DFT results

KCuZrSe$_3$ [No. 63], point defect Zr$_\text{Cu}$; HSE06 (remark: further charges may be stable); (3+/+) charge transition level above the VBM 0.85 eV; (3+/+) charge transition level below the CBM 0.17 eV
Cu$_2$HgSiSe$_3$S [No. 8], point defect V$_\text{S}$; DD-RSH-CAM; (2+/0) charge transition level above the VBM 0.39 eV; (2+/0) charge transition level below the CBM 1.06 eV; (0/−) charge transition level above the VBM 1.32 eV; (0/−) charge transition level below the CBM 0.12 eV
Sc2GeSe4 [Fd-3m], Ga on Ge's site; DD-RSH-CAM (remark: further charges may be stable); (+/−) charge transition level above the VBM 0.83 eV; (+/−) charge transition level below the CBM 0.44 eV
zirconium(IV) molybdate [No. 12], point defect Nb$_\text{Zr}$; r2SCAN+rVV10 with HSE06 band edges; (+/0) charge transition level above the VBM 3.36 eV; (+/0) charge transition level below the CBM 0.93 eV
1T-platinum disulphide, point defect Mn$_\text{Pt}$; HSE06; (0/−) charge transition level above the VBM 0.64 eV; (0/−) charge transition level below the CBM 0.58 eV
skutterudite Rh$_2$Ge$_3$Se$_3$, point defect V$_\text{Ge}$, site 18f at 0.01 0.17 0.84; DD-RSH-CAM (remark: further charges may be stable); (−/2−) charge transition level above the VBM 0.17 eV; (−/2−) charge transition level below the CBM 0.71 eV
Cu6Hg3As4S12 [R3], F on S's site, site 9b at 0.11 0.34 0.72; HSE06; (+/−) charge transition level above the VBM 0.45 eV; (+/−) charge transition level below the CBM 0.79 eV
Mg$_6$TiO$_8$ [No. 225], point defect Nb$_\text{Ti}$; r2SCAN with HSE06 band edges (remark: further charges may be stable); (+/0) charge transition level above the VBM 4.53 eV; (+/0) charge transition level below the CBM 0.94 eV
AgCuZnSnTe4 [I-4], substitutional Tb on the Ag site; HSE06 (remark: further charges may be stable; 4f levels left out); (2+/0) charge transition level above the VBM 0.25 eV; (2+/0) charge transition level below the CBM 0.19 eV
CaB$_4$S$_7$ [No. 31], point defect B$_\text{i}$; DD-RSH-CAM (remark: further charges may be stable); (−/3−) charge transition level above the VBM 3.36 eV; (−/3−) charge transition level below the CBM 0.82 eV
CdIn$_4$As$_4$Se [No. 160], point defect V$_\text{As}$, site 3a at 0 0 0.05; DD-RSH-CAM (remark: further charges may be stable); (3+/+) charge transition level above the VBM 0.22 eV; (3+/+) charge transition level below the CBM 0.31 eV; (+/0) charge transition level above the VBM 0.53 eV; (+/0) charge transition level below the CBM 0.00 eV
α-quartz germanium(IV) oxide [No. 152], (P$_\text{Ge}$ + Al$_\text{Ge}$) complex; HSE06; (+/0) charge transition level above the VBM 0.85 eV; (+/0) charge transition level below the CBM 4.70 eV